DFT results

GGA-PBEsol predicts that the fcc Ir Σ9 (221)[1-10] symmetrical tilt grain boundary containing S (1.13 solute atoms per nm²) (remark: the same calculation in r2SCAN missed its lab check) has an energy change on moving the solute from its most stable bulk Ir site to the most stable segregation site (negative if bound) of -1.48 eV.